exchange reaction WF6(g) + In(CH3)3(g) → W(CH3)F5(g) + In(CH3)2F(g) | r²SCAN-D4//ωB97X-D3(BJ) (remark: not checked against measurements) | reaction enthalpy ΔHr (298 K): 56.1 kJ/mol
amorphous InGaO_x (In/Ga = 1/5), In atom (bonded to 6 O; 3.77 Å from the defect) at an O vacancy holding one H (charge +1; as H on metal; the missing O was bonded to 1 In and 2 Ga; nearest metals Ga at 1.9 Å, Ga at 2.1 Å, In at 2.2 Å, Ga at 3.6 Å and Ga at 3.6 Å) | r2SCAN (remark: not checked against measurements; a learned potential made the glass; without the cell's charged background, about 0.2 eV higher per unit of positive charge; with the core hole its sign may differ) | initial-state In 1s core-level shift (CLS) from the mean In binding energy in the defect-free film: 0.66 eV | In 1s binding energy shift in the initial-state approximation, relative to the same atom without the defect: 0.49 eV
alpha-Ga2O3 (R-3c), interstitial Al, charge +3, no free-carrier scattering, 1e20 defects/cm³ | PBEsol (partly with r²SCAN force constants) + T-matrix and Boltzmann transport (remark: the same calculation in r2SCAN missed its lab check on dopants that give free carriers; the defect's scattering is probably a little low) | average phonon-defect scattering rate at 1.5 THz due to force-constant changes only: 12 ns⁻¹ | average phonon-defect scattering rate at 2 THz due to force-constant changes only: 43 ns⁻¹ | average phonon-defect scattering rate at 3 THz due to force-constant changes only: 270 ns⁻¹ | average phonon-defect scattering rate at 4 THz due to force-constant changes only: 160 ns⁻¹ | average phonon-defect scattering rate at 6 THz due to force-constant changes only: 180 ns⁻¹ | average phonon-defect scattering rate at 8 THz due to force-constant changes only: 220 ns⁻¹
Al(CH3)3(a) → Al(CH3)2(a) + CH3(a) on chlorine-precovered molybdenum (110) at 8.0 Cl nm⁻², in-plane cell area 1.12 nm² | rev-vdW-DF2 (remark: the saddle has no imaginary mode on a rigid slab; the layer rearranges into a higher form than its reference, and a lower one may exist) | aluminum-carbon distance in the activated complex (bond being broken): 3.04 angstrom | q_Bader(ads) at the TS: 0.19 e | ΔZPE‡ (forward): 0.05 eV
periclase (MgO), O-vacancy-assisted migration of O-site N, path: the lowest for long-range travel, charge -1 | HSE06 (remark: not checked against measurements) | migration energy barrier: 5.27 eV
diffusion of copper atoms along the Σ9 coincidence-site-lattice symmetric tilt boundary (221)[1-10] in fcc iridium | r2SCAN (remark: this method missed its lab check) | Q ∥ [1-10] (incl. any defect formation): 2.40 eV | Q ∥ [11-4] (incl. any defect formation): 2.99 eV | change in diffusion activation energy from bulk to boundary (direction of lowest activation energy): -1.61 eV | ΔQ + E_seg for the direction of lowest activation energy, with ΔQ = Qgb − Q_bulk: -1.82 eV
zircon-type ZrSiO4, oxygen–silicon divacancy (VO–VSi), charge -3, spin 1/2, about Cs symmetry, nucleus: Si with 4 O at 1.63 to 1.64 Å, 2.93 Å from the atom with the most spin | r²SCAN on HSE06 geometries | Voronoi atomic spin population ρ: 0.007 electrons
first transition state in the aqueous cleavage of the Ge-Ge bond of GeH(OH)2-GeH3 (a cluster model of germanium) by water (helped by NH3), 3 further explicit waters, etchant at 1 mol/L, associative path; at this point: Ge-O forms and H transfer | ωB97M-V/SMD//B3LYP-D4 | WBI of the Ge–Ge bond to the leaving group: 0.94 | IAO partial charge of the central Ge: 1.02 e | leaving Ge atom charge (IAO): 0.25 e | Wiberg index for the partially formed Ge-O bond: 0.36
first intermediate in the aqueous cleavage of the Si-N bond of SiH(OH)2-NHSiH3 (a cluster model of silicon nitride) by HF2⁻ with NH4⁺, 3 further explicit waters, etchant at 1 mol/L, its parts already together, associative path; at this point: adduct | B3LYP-D4/C-PCM | distance between the central Si and the leaving N: 1.736 angstrom | d(Si–F) of the new bond: 1.766 angstrom | angle subtended at the central atom by the added group and the leaving group: 89 deg
single Hf adatom at a close-packed step on the W(110) surface | transition-state theory on PBEsol with r²SCAN+rVV10's prefactor (remark: the same calculation in r2SCAN+rVV10 missed its lab check on barriers) | single-path rate of terrace migration by hopping at 25 °C: 1000 s⁻¹ | single-path rate of terrace migration by hopping at 100 °C: 69000 s⁻¹ | single-path rate of terrace migration by hopping at 250 °C: 8.6e+06 s⁻¹ | single-path rate of terrace migration by hopping at 400 °C: 1.2e+08 s⁻¹
adsorbate-free Au(111), band of the rock of CH3 bonded to Si (mixed with the antisymmetric Si-C stretch of CH3 bonded to Si; the 2nd highest in wavenumber of 3 such; 2 modes per cell) at the reacting site after the step SiMe3(NMe2) → SiMe3* + NMe2*, in-plane cell area of 1.2 nm² | rev-vdW-DF2 (remark: not checked against measurements; the real surface's full reconstruction is left out; the product may have lower forms) | IIR per cell (E ⊥ surface): 0.2 km/mol
ZrF2/ZrSi2(021) (c < a < b setting, Si-terminated) | r²SCAN+rVV10//rev-vdW-DF2 (remark: the same calculation in rev-vdW-DF2 missed its lab check) | formation energy relative to Zr(s), HF(g) and H2(g): -4.85 eV